Simulation summary

formula & space group & case & theory & result \\
\hline
NiSi2 & Fm-3m & +0.75% biaxial strain in the (001) plane & LDA & density of states within about 0.2 eV of the Fermi level 0.300 states/eV per atom; mean Fermi velocity 6.900 10⁵ m/s; energy relative to the unstrained cell 0.624 meV/atom; mean in-plane stress, positive in tension 0.990 GPa \\
TaNbNi6 & Pmm2 & +1.5% biaxial strain in the (100) plane & PBE & density of states within about 0.2 eV of the Fermi level 0.665 states/eV per atom; energy relative to the unstrained cell 6.400 meV/atom; mean in-plane stress, positive in tension 5.471 GPa \\